First-principles data

crystal  case  functional  remark  result
CF$_4$ on O-precovered Mo(110) (half monolayer, threefold hollows, 2×1 periodicity)  intact molecule, surface coverage 0.89 nm^-2  r2SCAN+rVV10  -  surface distortion energy 0.00 eV; E$_{def}$(adsorbate) 0.00 eV; interaction energy of adsorbate and substrate frozen in their adsorbed geometries -0.27 eV; nonlocal dispersion contribution to the adsorption energy -0.20 eV; change in zero-point energy upon adsorption 0.01 eV; largest harmonic wavenumber of the adsorbed species 1253 1/cm
MeOH adsorbed on hydroxylated α-Al2O3(0001), with 15.3 bridging OH per nm²  intact molecule, surface coverage 0.73 nm^-2  r2SCAN+rVV10  -  surface distortion energy 0.07 eV; E$_{def}$(adsorbate) 0.03 eV; interaction energy of adsorbate and substrate frozen in their adsorbed geometries -0.83 eV; nonlocal dispersion contribution to the adsorption energy -0.15 eV; change in zero-point energy upon adsorption 0.05 eV; largest harmonic wavenumber of the adsorbed species 3175 1/cm
HfCp2Cl2 adsorbed on TiN(111), with a full layer of O in the places of the next N  intact molecule, surface coverage 1.08 nm^-2  r2SCAN+rVV10  an idealized termination; a bond of the surface opens  surface distortion energy 1.50 eV; E$_{def}$(adsorbate) 0.23 eV; interaction energy of adsorbate and substrate frozen in their adsorbed geometries -2.58 eV; nonlocal dispersion contribution to the adsorption energy -0.54 eV
Hf(OtBu)4 adsorbed on 4H-SiC(0001), with one OH on each top Si atom  intact molecule, surface coverage 0.56 nm^-2  r2SCAN+rVV10  an idealized termination  surface distortion energy 0.01 eV; E$_{def}$(adsorbate) 0.01 eV; interaction energy of adsorbate and substrate frozen in their adsorbed geometries -0.88 eV; nonlocal dispersion contribution to the adsorption energy -0.69 eV
Hf(OtBu)4 adsorbed on hydroxylated monoclinic HfO2(-111), with 2.3 terminal OH and 2.3 bridging OH per nm²  intact molecule, surface coverage 0.57 nm^-2  r2SCAN+rVV10  -  surface distortion energy 1.58 eV; E$_{def}$(adsorbate) 2.85 eV; interaction energy of adsorbate and substrate frozen in their adsorbed geometries -7.57 eV; nonlocal dispersion contribution to the adsorption energy -1.56 eV
SiH3(NEt2) adsorbed on bare C54-TiSi2(001)  intact molecule, surface coverage 0.64 nm^-2  r2SCAN+rVV10  the thin slab distorts; the surface is metastable, as it has a lower form; a bond of the surface opens  surface distortion energy 0.29 eV; E$_{def}$(adsorbate) 3.14 eV; interaction energy of adsorbate and substrate frozen in their adsorbed geometries -5.06 eV; nonlocal dispersion contribution to the adsorption energy -0.51 eV
ZnCl$_2$ on am-InGaZnO$_4$ with a surface OH concentration of 6.9×10¹⁴ cm⁻²  intact molecule, surface coverage 0.86 nm^-2  r2SCAN+rVV10  one small patch, and a learned potential made the glass; the surface is metastable, as it has a lower form; a bond of the surface opens  surface distortion energy 1.83 eV; E$_{def}$(adsorbate) 1.43 eV; interaction energy of adsorbate and substrate frozen in their adsorbed geometries -5.48 eV; nonlocal dispersion contribution to the adsorption energy -0.37 eV; change in zero-point energy upon adsorption 0.03 eV; largest harmonic wavenumber of the adsorbed species 312 1/cm
Si$_2$H$_6$ adsorbed on H-terminated Ge(100)-(2×1) with one H per dimer atom  intact molecule, surface coverage 0.78 nm^-2  r2SCAN+rVV10  -  surface distortion energy 0.01 eV; E$_{def}$(adsorbate) 0.05 eV; interaction energy of adsorbate and substrate frozen in their adsorbed geometries -0.43 eV; nonlocal dispersion contribution to the adsorption energy -0.27 eV
acetylacetone (enol) adsorbed on bare MgO(100)  coverage 0.71 per nm², intact  r2SCAN+rVV10  at best metastable, as a reacted form is lower in r2SCAN+rVV10  surface distortion energy 0.09 eV; E$_{def}$(adsorbate) 0.03 eV; interaction energy of adsorbate and substrate frozen in their adsorbed geometries -1.08 eV; nonlocal dispersion contribution to the adsorption energy -0.37 eV
Mo(NtBu)2(NMe2)2 adsorbed on α-cristobalite SiO2(101) with 4.9 single silanols per nm²  intact molecule, surface coverage 0.61 nm^-2  r2SCAN+rVV10  -  surface distortion energy 0.33 eV; E$_{def}$(adsorbate) 0.19 eV; interaction energy of adsorbate and substrate frozen in their adsorbed geometries -1.74 eV; nonlocal dispersion contribution to the adsorption energy -0.59 eV
Hf(MeCp)2Me(OMe) adsorbed on Ru(0001), with a quarter layer of O in hcp hollows (2×2)  intact molecule, surface coverage 0.57 nm^-2  r2SCAN+rVV10  at best metastable, as a reacted form is lower in r2SCAN+rVV10  surface distortion energy 0.36 eV; E$_{def}$(adsorbate) 1.70 eV; interaction energy of adsorbate and substrate frozen in their adsorbed geometries -4.05 eV; nonlocal dispersion contribution to the adsorption energy -1.39 eV
β-phase Si$_3$N$_4$(0001) with 6.0 NH$_2$ and 6.0 NH per square nanometre and CH$_2$ adsorbed on it  intact molecule, surface coverage 0.67 nm^-2  r2SCAN+rVV10  at best metastable, as a reacted form is lower in r2SCAN+rVV10  surface distortion energy 0.49 eV; E$_{def}$(adsorbate) 0.34 eV; interaction energy of adsorbate and substrate frozen in their adsorbed geometries -2.42 eV; nonlocal dispersion contribution to the adsorption energy -0.11 eV; change in zero-point energy upon adsorption 0.22 eV; largest harmonic wavenumber of the adsorbed species 3022 1/cm
NH$_3$ on GaN(10$\bar{1}$0) capped by one F per surface Ga and one H per surface N  intact molecule, surface coverage 1.01 nm^-2  r2SCAN+rVV10  -  surface distortion energy 0.13 eV; E$_{def}$(adsorbate) 0.00 eV; interaction energy of adsorbate and substrate frozen in their adsorbed geometries -0.84 eV; nonlocal dispersion contribution to the adsorption energy -0.12 eV; change in zero-point energy upon adsorption 0.08 eV; largest harmonic wavenumber of the adsorbed species 3577 1/cm
benzaldehyde adsorbed on bare monoclinic WO3(001)  intact molecule, surface coverage 0.92 nm^-2  r2SCAN+rVV10  -  surface distortion energy 0.25 eV; E$_{def}$(adsorbate) 0.06 eV; interaction energy of adsorbate and substrate frozen in their adsorbed geometries -1.73 eV; nonlocal dispersion contribution to the adsorption energy -0.34 eV
HfCp(NMe2)3 adsorbed on hydroxylated wurtzite ZnO(10-10), with 3.0 terminal OH, 3.0 bridging OH and 3.0 H2O per nm²  coverage 0.75 per nm², intact  r2SCAN+rVV10  at best metastable, as a reacted form is lower in r2SCAN+rVV10  surface distortion energy 0.03 eV; E$_{def}$(adsorbate) 0.16 eV; interaction energy of adsorbate and substrate frozen in their adsorbed geometries -1.17 eV; nonlocal dispersion contribution to the adsorption energy -0.68 eV
SiCl4 adsorbed on bare Nb(110)  coverage 0.81 per nm², intact  r2SCAN+rVV10  at best metastable, as a reacted form is lower in r2SCAN+rVV10  surface distortion energy 0.09 eV; E$_{def}$(adsorbate) 0.02 eV; interaction energy of adsorbate and substrate frozen in their adsorbed geometries -0.67 eV; nonlocal dispersion contribution to the adsorption energy -0.46 eV; change in zero-point energy upon adsorption 0.00 eV; largest harmonic wavenumber of the adsorbed species 601 1/cm
WCl$_5$ adsorbed on H-terminated Si(100)-(2×1) with one H per dimer atom  intact molecule, surface coverage 0.85 nm^-2  r2SCAN+rVV10  -  surface distortion energy 0.14 eV; E$_{def}$(adsorbate) 0.30 eV; interaction energy of adsorbate and substrate frozen in their adsorbed geometries -1.21 eV; nonlocal dispersion contribution to the adsorption energy -0.46 eV; change in zero-point energy upon adsorption 0.02 eV; largest harmonic wavenumber of the adsorbed species 393 1/cm
(CH3)2AlCl adsorbed on unterminated Au(111)  intact molecule, surface coverage 0.86 nm^-2  r2SCAN+rVV10  the real surface's reconstruction is left out  surface distortion energy 0.02 eV; E$_{def}$(adsorbate) 0.52 eV; interaction energy of adsorbate and substrate frozen in their adsorbed geometries -1.63 eV; nonlocal dispersion contribution to the adsorption energy -0.52 eV
SiMe3(NMe2) adsorbed on bare β-Ga2O3(010)  intact molecule, surface coverage 0.73 nm^-2  r2SCAN+rVV10  the surface is metastable, as it has a lower form  surface distortion energy 0.56 eV; E$_{def}$(adsorbate) 0.34 eV; interaction energy of adsorbate and substrate frozen in their adsorbed geometries -2.98 eV; nonlocal dispersion contribution to the adsorption energy -0.54 eV
Mo(CO)6 adsorbed on bare θ-TaN(0001), ending in Ta  coverage 1.12 per nm², intact  r2SCAN+rVV10  the program warned about an electronic state; partly dissociated, with a bond stretched by over 18%; the surface is metastable, as it has a lower form; at best metastable, as a reacted form is lower in r2SCAN+rVV10  surface distortion energy 1.00 eV; E$_{def}$(adsorbate) 12.74 eV; interaction energy of adsorbate and substrate frozen in their adsorbed geometries -22.09 eV; nonlocal dispersion contribution to the adsorption energy -1.19 eV
H$_2$S on the bare aluminum (111) surface  intact molecule, surface coverage 0.91 nm^-2  r2SCAN+rVV10  -  surface distortion energy 0.02 eV; E$_{def}$(adsorbate) 0.00 eV; interaction energy of adsorbate and substrate frozen in their adsorbed geometries -0.31 eV; nonlocal dispersion contribution to the adsorption energy -0.13 eV; change in zero-point energy upon adsorption 0.05 eV; largest harmonic wavenumber of the adsorbed species 2639 1/cm
MeCHO adsorbed on diamond(100)-(2×1), with one H on each dimer atom  intact molecule, surface coverage 0.99 nm^-2  r2SCAN+rVV10  -  surface distortion energy 0.00 eV; E$_{def}$(adsorbate) 0.00 eV; interaction energy of adsorbate and substrate frozen in their adsorbed geometries -0.26 eV; nonlocal dispersion contribution to the adsorption energy -0.18 eV
SO$_2$ on the bare cobalt (0001) surface  intact molecule, surface coverage 1.19 nm^-2  r2SCAN+rVV10  -  surface distortion energy 0.21 eV; E$_{def}$(adsorbate) 1.30 eV; interaction energy of adsorbate and substrate frozen in their adsorbed geometries -3.33 eV; nonlocal dispersion contribution to the adsorption energy -0.33 eV; change in zero-point energy upon adsorption 0.01 eV; largest harmonic wavenumber of the adsorbed species 925 1/cm
NO/InP(110), clean surface  intact molecule, surface coverage 0.68 nm^-2  r2SCAN+rVV10  a bond of the surface opens  surface distortion energy 2.03 eV; E$_{def}$(adsorbate) 1.94 eV; interaction energy of adsorbate and substrate frozen in their adsorbed geometries -4.48 eV; nonlocal dispersion contribution to the adsorption energy -0.12 eV; change in zero-point energy upon adsorption 0.05 eV; largest harmonic wavenumber of the adsorbed species 906 1/cm